Calculated properties

crystal & case & functional & remark & result \\
\hline
bare Ru(0001) & reaction [C4H9S]* + AlCl3 → Cl* + [C4H9S]AlCl2 at a full inhibitor layer of butanethiol (bound by BuSH → C4H9S* + ½ H2; 5.7 per nm²), 1.57 nm² cell & r2SCAN+rVV10 & not checked against measurements; the top may be a constrained point on the way into the layer & E$_{TS}$ relative to the separated reactants 1.37 eV \\
glassy ZrSiO$_4$ & reaction Zr-O + H2O → Zr-OH + H-O of one molecule with one Zr-O bond, one scissile bond of 2.07 Å selected for a low-lying transition state, with 5 O around the target Zr and 3 Zr around the leaving O, whose other bonds are at 99° and 155° to it & PBE0-D3(BJ) on r2SCAN+rVV10 geometries & barely checked against measurements; a learned potential made the glass; other bonds change too; probably about 0.2 eV too low, to judge by coupled cluster on molecules; the search is unsure in glasses with a metal; the attacked bond doesn't fully break & E(TS) − E(free molecule) − E(empty glass) -0.81 eV; ΔE‡ relative to the molecule's lowest minimum beside the bond 0.46 eV \\
amorphous Si$_3$N$_4$ film surface with NH$_2$ and NH site densities of 4.3 and 4.3 nm⁻², respectively & reaction Mo(CO)6 → Mo(CO)5* + CO at a full inhibitor layer of pivalic acid (bound by tBuCOOH + NH2* → C5H9O2* + NH3; 3.4 per nm²), less one molecule per cell,, supercell area of 1.16 nm² & rev-vdW-DF2//r2SCAN+rVV10 & not checked against measurements; its edge-sharing tetrahedra may be unusually reactive; one patch of a glass that a learned potential made; the slab has a lower form & E$_{TS}$ relative to the separated reactants 1.37 eV; surface reaction barrier starting from the adsorbed state 1.88 eV; ΔE$_{TS}$ = E$_{TS}$(with inhibitor) − E$_{TS}$(without inhibitor), best site on each surface 0.71 eV; ΔE, separated reactants → adsorbed products 0.71 eV; net reaction energy with reactants and products at infinite separation 0.71 eV \\
amorphous SiO2 with 4.1 OH per nm² & reaction O-H* + Hf(NMe2)4 → O-Hf(NMe2)3* + HNMe2 (Hf(NMe2)4 = tetrakis(dimethylamido)hafnium) at a full inhibitor layer of butanoic acid (bound by nPrCOOH + OH* → C4H7O2* + H2O; 3.4 per nm²), less one molecule per cell,, 1.45 nm² cell & ωB97M-V//r2SCAN+rVV10 & not checked against measurements; from a constrained structure, not a true saddle; one patch of a glass that a learned potential made; the slab has a lower form; the true top may be higher & E$_{TS}$ relative to the separated reactants -1.02 eV; surface reaction barrier starting from the adsorbed state 0.07 eV \\
Cu2O(100) with 5.6 bridging OH per nm² (a model of copper's native oxide) & reaction O-[C3H9Si]* + Ru(EtCp)2 → O-Ru(EtCp)* + [C3H9Si]EtCp (Ru(EtCp)2 = bis(ethylcyclopentadienyl)ruthenium) at a full inhibitor layer of (dimethylamino)trimethylsilane (bound by SiMe3(NMe2) + H* → SiC3H9* + C2H7N; 2.8 per nm²), 1.43 nm² cell & HSE06-D3(BJ)//r2SCAN+rVV10 & not checked against measurements; from a constrained structure, not a true saddle & E$_{TS}$ relative to the separated reactants 5.47 eV; surface reaction barrier starting from the adsorbed state 6.23 eV \\
a-Al$_2$O$_3$ slab with 7.2 surface OH per nm² & reaction [C4H9O3P]H* + Hf(NMe2)4 → [C4H9O3P]Hf(NMe2)3* + HNMe2 (Hf(NMe2)4 = tetrakis(dimethylamido)hafnium) at a full inhibitor layer of butylphosphonic acid (bound by BuPO3H2 + OH* → PC4H10O3* + H2O; 5.4 per nm²), supercell area of 1.11 nm² & HSE06-D3(BJ)//r2SCAN+rVV10 & not checked against measurements; one patch of a glass that a learned potential made; the reference layer relaxed to a lower form; the slab has a lower form; the top may be a constrained point on the way into the layer & E$_{TS}$ relative to the separated reactants 0.40 eV \\
non-crystalline SiOCN with 11 atom % H (represented by Si$_{40}$O$_{40}$N$_{18}$C$_{10}$H$_{14}$) & reaction Si-N + H2 → Si-H + H-N of one molecule with one Si-N bond, single representative site, d(Si–N) = 1.71 Å, attacked Si coordination: 1 O + 3 N, leaving N coordination: 3 Si, ∠Si–N–Si = 117° and 135° to the breaking bond & rev-vdW-DF2 on r2SCAN+rVV10 geometries & barely checked against measurements; the glass is a bond-switching model; probably about 0.2 eV too low, to judge by coupled cluster on molecules; the attacked bond doesn't fully break; a higher saddle may lie on the way & E(TS) − E(free molecule) − E(empty glass) 2.64 eV; ΔE‡ relative to the molecule's lowest minimum beside the bond 1.14 eV \\
bare W(110) slab & reaction Hf(NMe2)4 → Hf(NMe2)3* + NMe2* (Hf(NMe2)4 = tetrakis(dimethylamido)hafnium) at a full inhibitor layer of HCOOH (bound by HCOOH → CHO2* + ½ H2; 7.4 per nm²), less one molecule per cell,, supercell area of 1.48 nm² & r2SCAN+rVV10 & not checked against measurements; the inhibitors move aside, over an unknown barrier & E$_{TS}$ relative to the separated reactants 0.70 eV; surface reaction barrier starting from the adsorbed state 1.65 eV; ΔE$_{TS}$ = E$_{TS}$(with inhibitor) − E$_{TS}$(without inhibitor), best site on each surface 4.28 eV; ΔE, separated reactants → adsorbed products -0.11 eV \\
amorphous HfO2 with 6.7 OH per nm² & reaction MoO2Cl2 → MoO2Cl* + Cl* at a full inhibitor layer of aniline (bound by aniline + OH* → C6H6N* + H2O; 4.2 per nm²), 1.19 nm² cell & HSE06-D3(BJ)//r2SCAN+rVV10 & not checked against measurements; an unconfirmed saddle; one patch of a glass that a learned potential made & E$_{TS}$ relative to the separated reactants 0.74 eV; surface reaction barrier starting from the adsorbed state 1.32 eV; ΔE$_{TS}$ = E$_{TS}$(with inhibitor) − E$_{TS}$(without inhibitor), best site on each surface 2.58 eV \\
bare Mo(110) & reaction MoO2Cl2 → MoO2Cl* + Cl* at a full inhibitor layer of butanoic acid (bound by nPrCOOH → C4H7O* + O* + ½ H2; 3.9 per nm²), 1.54 nm² cell & r2SCAN+rVV10 & not checked against measurements; a lower path may exist; the inhibitors move aside, over an unknown barrier; the top may be a constrained point on the way into the layer & E$_{TS}$ relative to the separated reactants -0.41 eV \\
bare Co(0001) slab & reaction Hf(NMe2)4 → C8H23HfN4* + H* (by C-H scission; Hf(NMe2)4 = tetrakis(dimethylamido)hafnium) at a full inhibitor layer of 3-hexyne (bound by hexyne → C6H9* + ½ H2; 3.4 per nm²), supercell area of 1.47 nm² & rev-vdW-DF2//r2SCAN+rVV10 & not checked against measurements; a higher saddle may lie on the way & E$_{TS}$ relative to the separated reactants 1.59 eV; surface reaction barrier starting from the adsorbed state 2.25 eV \\
glassy Si$_2$N$_2$O & reaction Si-O + H2 → Si-H + H-O of one molecule with one Si-O bond, representative scissile bond of 1.65 Å, attacked Si center bearing 1 O and 3 N, departing O 2-fold coordinated by Si with a bond angle of 115° & rev-vdW-DF2 on r2SCAN+rVV10 geometries & barely checked against measurements; a learned potential made the glass; probably about 0.2 eV too low, to judge by coupled cluster on molecules & E(TS) − E(free molecule) − E(empty glass) 3.02 eV; ΔE‡ relative to the molecule's lowest minimum beside the bond 2.45 eV \\